DFT results

CsLiHfTe3 (space group Cmcm, No. 63) | r2SCAN | ΔH_f -1.17 eV/atom
YbIn2Te3 (space group I4/mmm, No. 139) | r2SCAN | ΔH_f -0.86 eV/atom
ZrSnSe3 (space group R3m, No. 160) | HSE06+D3 | ρ_calc 5.98 g cm⁻³ | energy above the lowest-energy combination of other phases 59 meV per atom
InSnF3 (space group P4mm, No. 99), gap: HSE06, wavelength: 589, thickness: 500 | an independent-particle absorption spectrum (r2SCAN, shifted to HSE06's gap) | calculated absorption onset offset E_onset − E_g 0.45 eV | RI at 589 nm 1.95 | 589 nm birefringence 0.045
BrF3 (space group P212121, No. 19) | r2SCAN, of the electrons alone, at long wavelengths | refractive index 1.694 | birefringence 0.341
ScOsB2 (space group Pnma) | r2SCAN | ρ_calc 9.47 g cm⁻³ | energy above the lowest-energy combination of other phases -22 meV per atom | cohesive energy per atom 6.87 eV/atom | total DOS at the Fermi energy 0.31 per eV per atom
CaZrO3 (space group R3c, No. 161), window: 120 400 | PBEsol | wavenumber of the most intense Raman band in the 120–400 cm⁻¹ region 211 1/cm | absolute Raman efficiency of the dominant line in the 120–400 cm⁻¹ window 103.2 10⁻⁹ per cm and steradian | Raman efficiency summed over all non-longitudinal modes between 120 and 400 cm⁻¹ 334.6 10⁻⁹ per cm and steradian | Raman area ratio A_peak/A_total (strongest peak within 120–400 cm⁻¹ over full spectrum) 18 % | highest zone-centre vibrational wavenumber excluding the longitudinal-optical (LO) shift 759 1/cm
LiMgN (space group Pnma, No. 62) | the Wannier-Mott model (on r2SCAN's masses and permittivity) | Wannier-Mott exciton binding energy 0.152 eV | Wannier exciton Bohr radius a_X 10.4 Å